Computed values

| compound | space group | system | method | remark | result |
|---|---|---|---|---|---|
| orthorhombic SnSr2S4 | Ama2 | +2.4% biaxial strain in (010), no Poisson relaxation | mBJ | - | computed VBM–CBM gap 3.38 eV |
| Sc2Se3 | Pnma | +2% biaxial strain in the (100) plane, other dimensions held | PET-OMat-S (machine-learned potential) | - | energy difference ΔE with respect to the unstrained lattice 7.948 meV per atom; average in-plane stress (tensile positive) 2.816 GPa |
| InGaPAs | Pm | - | GGA-PBEsol | - | shortest In–neighbor distance in the first coordination shell 2.525 Å; maximum first-shell bond length around indium 2.608 Å |
| cubic tungsten trioxide | Pm-3m | -4.5% strain along the [001] axis, no transverse cell relaxation | GGA-PBE | doubtful | reciprocal of the direction-averaged inverse hole effective mass 1.745 m₀ |
| rhombohedral Zn3Ca2O5 | R3m | - | MACE-MPA-0 (machine-learned potential) | without LO-TO splitting | highest phonon wavenumber at q = 0 (without LO–TO splitting) 544 cm⁻¹ |
| tetragonal GaSnSbS4 | I-4m2 | - | PET-MAD-S 1.6 (machine-learned potential) | - | V/N 22.2 Å3/atom |
| orthorhombic SnTiCaSrO6 | Pmmm | at 7.5 GPa | rigid-ion Morse (force field) | - | V/N 12.0 Å3/atom |
| tetragonal Pb2ZrHfBa4O12 | P4/mmm | - | r²SCAN | - | electron effective mass 0.20 m₀ |
| SiSn | P3m1 | - | GGA-PBEsol | - | average DOS within approximately ±0.2 eV of the Fermi level 0.147 states/eV per atom |
| rhombohedral Fe17NdSm | R3m | - | GGA-PBE | - | lattice parameter a 8.539 Å; unit-cell edge length c 12.47 Å |
| trigonal PtSnS4 | P3m1 | under biaxial strain of +1.6% in the (0001) plane | PBE0 | - | computed VBM–CBM gap 1.90 eV |
| tetragonal VHf2AlO8 | I-4 | under biaxial strain of +1.2% in the (001) plane | PET-OMat-S (machine-learned potential) | - | V/N 10.6 Å3/atom |